At the PBE0-D3(BJ) on r2SCAN+rVV10 geometries level, one Xe atom in densified amorphous SiO2 network (remark: not checked against measurements; the glass is a bond-switching model) shows a solution energy at the lowest site (from the free gas, negative if bound, median over 5 cells) of 0.67 eV.